Simulation summary

formula & space group & method & lowest optical phonon at the zone centre (negative if imaginary) [cm⁻¹] \\
\hline
TaW$_2$Mo & Pmmm & EAM (force field) & 119.8 \\